Calculated properties

DD-r²SCAN run on sinoite (Si₂N₂O), F_O center, most stable geometry for each charge state (remark: not checked against measurements) finished: transition level above valence band (+1/-1) = 4.85 eV, pressure coefficient of the transition level's height above the valence band (+1/-1) = -7 meV/GPa, pressure coefficient of the transition level's depth below the conduction band (+1/-1) = 70 meV/GPa
LDA on r²SCAN geometries run on CdTe (space group F4̄3m, #216), 1/6[112̄](111) slip, glide set, n-type, free carriers 2×10²⁰ /cm³ (remark: not checked against measurements) finished: unstable stacking fault energy (relaxed only along the normal) = 600 mJ/m², fault energy after the whole slip (relaxed only along the normal) = 16.3 mJ/m²
PBEsol ΔSCF on r²SCAN+rVV10 geometries run on clean (100) surface of TiN, surface Ti atom (bonded to 5 N, and to O of the adsorbate; 0.1 Å above the adsorbate-free surface's top heavy atom; one of 2 alike) beside the adsorbed product of the step MoO2Cl* → MoO2* + Cl* (earlier: MoO2Cl2 dissociates at its bond to Cl), at a coverage of 0.86/nm² (remark: its lab check passed, but had no case like this; the product may have lower forms) finished: core-level Ti 2p3/2 binding-energy shift (relative to the substrate's own line) = 0.38 eV
r²SCAN with HSE06 band edges run on YAG (Y₃Al₅O₁₂) (space group Ia3̄d, #230), Ru_Al center, Wyckoff 16a site, 6-fold coordinated by O, mean neighbour distance 1.92 Å (remark: such peaks were too low in GaN) finished: emission peak if radiative (hole capture at charge 0) = 2.22 eV
DD-RSH-CAM run on beta-Si₃N₄ (space group P6₃/m, #176), Pt_Si center finished: distance from the Pt atom to its nearest neighbour, N (charge -1) = 1.96 Å, displacement of the Pt atom from the lattice site (charge -1) = 0.15 Å, distance from the Pt atom to its nearest neighbour, N (charge -2) = 2.04 Å, displacement of the Pt atom from the lattice site (charge -2) = 0.23 Å, distance from the Pt atom to its nearest neighbour, N (charge -3) = 2.00 Å, displacement of the Pt atom from the lattice site (charge -3) = 0.51 Å
HSE06-D3(BJ)//r²SCAN+rVV10 run on α-cristobalite SiO₂(101) at a single-silanol coverage of 4.9 groups/nm², etch step (*O)SiF3 + CH2F2(g) → *OCH2F + SiF4(g) (CH2F2 breaking the last Si-O back bond; once the site has reacted with 2 HF), A_cell = 1.63 nm² finished: calculated gap of the thin slab with its surface states (before the step) = 7.73 eV, highest occupied level of the slab (before the step, relative to vacuum) = -9.20 eV, lowest unoccupied level of the slab (before the step, relative to vacuum) = -1.47 eV, calculated gap of the thin slab with its surface states (at the transition state) = 4.02 eV, calculated gap of the thin slab with its surface states (after the step, with any gaseous product gone) = 7.59 eV, highest occupied level of the slab (after the step, with any gaseous product gone, relative to vacuum) = -8.90 eV
transition-state theory with Eckart tunneling on PBE0-D3(BJ)//ωB97X-D3(BJ) run on the gas-phase protolysis Ru(C2H5)Cp(CO)2 + CH3OH → Ru(C2H5)(CH3O)(CO)2 + CpH (remark: the same calculation in ωB97M-V missed its lab check on rates; part of the path wasn't followed, so the barrier may be higher) finished: log10 of the rate constant in cm³ molecule⁻¹ s⁻¹ (100 °C, high-pressure limit) = -32.8, log10 of the rate constant in cm³ molecule⁻¹ s⁻¹ (200 °C, high-pressure limit) = -29.0, log10 of the rate constant in cm³ molecule⁻¹ s⁻¹ (300 °C, high-pressure limit) = -26.5, log10 of the rate constant in cm³ molecule⁻¹ s⁻¹ (400 °C, high-pressure limit) = -24.7
HSE06 run on freestanding 1T-ZrS₂ monolayer with one S adatom (remark: not checked against measurements) finished: binding energy of the free neutral atom to the sheet (positive if bound) = 2.14 eV
ωB97M(2)//PBE0-D3(BJ) run on the gas-phase reaction As(OEt)3 + HF → AsF(OEt)2 + EtOH (remark: not checked against measurements) finished: reaction enthalpy at 298 K = -26.5 kJ/mol
ωB97X-D3(BJ) run on transition state of the gas-phase silylation MoH2Cp2 + SiH4 → MoH2(SiH3)Cp + CpH, along the triplet reaction path finished: Mo-C distance (breaking bond) = 2.29 Å, Mo-C Mayer bond order (breaking bond) = 1.17, H-Si distance (breaking bond) = 1.92 Å, H-Si Mayer bond order (breaking bond) = 0.23, Mo-Si distance (forming bond) = 2.49 Å, Mo-Si Mayer bond order (forming bond) = 0.78
r²SCAN + spin-orbit coupling run on LaRhZn (space group Pnma), r2SCAN structure, axes b < a < c finished: ballistic conductance per area (across the (001) plane) = 0.228 ×10¹⁵ S/m², ballistic conductance per area (across the (100) plane) = 0.269 ×10¹⁵ S/m², ballistic conductance per area (across the (010) plane) = 0.386 ×10¹⁵ S/m², ballistic conductance per area (across the (110) plane) = 0.367 ×10¹⁵ S/m², ballistic conductance per area (across the (101) plane) = 0.267 ×10¹⁵ S/m², ballistic conductance per area (across the (011) plane) = 0.381 ×10¹⁵ S/m²
r²SCAN ΔSCF on r²SCAN+rVV10 geometries run on AlN(10-10), with one NH2 on each top Al and one H on each top N, Hf atom (in C9H24HfN3; bonded to 3 N, and to 2 N of the surface) of the adsorbed product of the step N-H* + Hf(NEtMe)4 → N-Hf(NEtMe)3* + HNEtMe, coverage 1.08 per nm² (remark: not checked against measurements; the product may have lower forms; less sure for a transition metal in a compound) finished: core-level Hf 4f7/2 binding-energy shift (relative to Hf bonded to 4 N in gaseous Hf(NEtMe)4) = -1.06 eV, initial-state part of the Hf 4f7/2 shift (relative to Hf bonded to 4 N in gaseous Hf(NEtMe)4) = -0.24 eV, final-state (screening) part of the Hf 4f7/2 shift (relative to Hf bonded to 4 N in gaseous Hf(NEtMe)4) = -0.82 eV
r2SCAN run on W at the coincidence interface of Mo(110) with bcc Ta(110), one solute atom per 0.63 nm², matched at 9:8 surface cells, rotated by 19.5°, Ta strained by 1.1% and 1.1% (remark: not checked against measurements; an idealized interface, with no sites tried inside the Ta; an atom of the conductor has entered the other material) finished: segregation energy from a substitutional site in bulk Mo (negative if bound) (most stable site) = 0.00 eV
detailed balance with unit sticking on optB88-vdW//rev-vdW-DF2 run on SiBr₂Cl₂(ads) on the mixed Si–Ti termination of C54-TiSi₂(131) (unit cell edges a < b < c) (remark: the same calculation in rev-vdW-DF2 missed its lab check on binding energies; some starts fell apart, so it may be short-lived) finished: log10 of the desorption rate constant in s⁻¹ (200 °C) = 6.9, log10 of the desorption rate constant in s⁻¹ (300 °C) = 8.6, log10 of the desorption rate constant in s⁻¹ (400 °C) = 9.7
r2SCAN run on sapphire (Al₂O₃), Zr_Al-Hᵢ associate, charge state 0 finished: Bader charge of O (mean over 3 atoms 3.1 Å from the defect's centre) = -1.68 e, Bader charge of Al (one atom 3.7 Å from the defect's centre) = 2.51 e
B2GP-PLYP-D3(BJ)//ωB97X-D3(BJ) run on gas-phase dissociation Si(NMe2)(OH) → Si(NMe2) + OH (remark: not checked against measurements) finished: bond dissociation energy at 0 K = 5.09 eV
transition-state theory on rev-vdW-DF2//r²SCAN+rVV10 run on bare Mo(110), reaction TaCl5 → TaCl4* + Cl* at a full inhibitor layer of (dimethylamino)trimethylsilane (bound by SiMe3(NMe2) → SiC5H14N* + ½ H2; 2.0 per nm²), 1.54 nm² cell, gas at 10 Pa (remark: not checked against measurements; from a constrained structure, not a true saddle; the inhibitors move aside, over an unknown barrier; the top may be a constrained point on the way into the layer; with estimated vibrations) finished: Arrhenius activation energy of the reaction from the adsorbed state (400 °C) = 0.38 eV, log10 of the rate constant of the reaction from the adsorbed state in s⁻¹ (400 °C) = 10.8, log10 of the reverse rate constant in s⁻¹ (400 °C) = -11.1, log10 of the reaction probability per collision (400 °C) = -1.9
one-shot HSE06 on r²SCAN+rVV10 orbitals and geometries run on freestanding (100)-oriented monoclinic ZrO₂ (P21/c) thin film with a thickness of 6 cation layers, pristine surfaces, ε_biaxial = -1.5% (remark: this method missed its lab check; the k-mesh can miss a band edge) finished: ionisation energy (from the bulk band edge, mean of both faces) = 8.46 eV
transition-state theory on optB88-vdW//r²SCAN+rVV10 run on clean (110) surface of tungsten, reaction Mo(C6H6)2 → C12H11Mo* + H* (by C-H scission) at a full inhibitor layer of acetic acid (bound by AcOH → C2H3O2* + ½ H2; 7.4 per nm²), less one molecule per cell,, supercell area 1.48 nm², p_gas = 10 Pa (remark: not checked against measurements; a higher saddle may lie on the way; a lower path may exist; a product has no bond to the surface, and might desorb; a spectator ligand has slipped on or left its metal; a structure isn't fully relaxed; with estimated vibrations) finished: log10 of the net rate per site in s⁻¹, ignoring competing reactions (150 °C) = -44.7, log10 of the net rate per site in s⁻¹, ignoring competing reactions (250 °C) = -36.3, log10 of the net rate per site in s⁻¹, ignoring competing reactions (350 °C) = -30.5
scalar-relativistic ωB97M-V run on an isolated pair of neutral O and Ti atoms, lowest electronic state found, relative to the separate atoms (remark: not checked against measurements) finished: interaction energy (0.4 Å apart) = 788.4 eV, interaction energy (0.45 Å apart) = 583.2 eV, interaction energy (0.5 Å apart) = 428.8 eV, interaction energy (0.6 Å apart) = 228.4 eV, interaction energy (0.7 Å apart) = 121.8 eV, interaction energy (0.8 Å apart) = 65.42 eV
r²SCAN+rVV10 run on pristine Ru(0001) slab, loss peak (mostly the antisymmetric C-H stretch of CH3 bonded to C) in the infrared difference spectrum (after less before, reacting groups only, field normal to the surface, 20 cm-1 line width) of the step Et* + H* → C2H6 (earlier: C2H6 dissociates at a bond to H), 1.0 nm² per periodic cell (remark: such values missed their lab check in r2SCAN+rVV10; the product may have lower forms) finished: harmonic wavenumber = 3074 cm-1
LAK on r²SCAN geometries run on amorphous indium-zinc oxide (5:1 In:Zn), O atom (bonded to 2 In and 1 Zn; 1.77 Å from the defect) at interstitial H (charge -1; as a hydroxyl; nearest metals Zn at 2.1 Å, In at 2.5 Å, In at 2.5 Å, In at 2.6 Å and In at 3.2 Å) (remark: such values missed their lab check; a learned potential made the glass; it may ionize in a larger cell; metals trap two of the electrons, and in HSE06 such forms are almost never as stable as charge +1) finished: quadrupole coupling C_Q of ¹⁷O = 4.08 MHz
PBEsol run on w-Al₀.₇₅Sc₀.₂₅N:Gd with Gd at 4.17% of cation sites, 0 GPa, one Al₃₄Sc₁₂Gd₂N₄₈ quasirandom supercell, spatially uniform +P to −P switching through P6_3/mmc finished: spontaneous polarization (half the charge switched along c) = 112.8 μC/cm²
ωB97M-V/SMD//B3LYP-D4 run on Zr–N bond breaking by HF₂⁻(aq) in the ZrF₃-NHZr(OH)₃ cluster model of an oxidized Zr nitride surface, with 3 extra explicit water molecules and 1 M etchant, route where the new group first attaches to the metal (remark: this method missed its lab check; includes the metal's uptake of water; the metal may hold too few waters; forms with a further bridge, which can be much lower, were left out) finished: electronic energy of the product complex relative to the separated reactants = -392.1 kJ/mol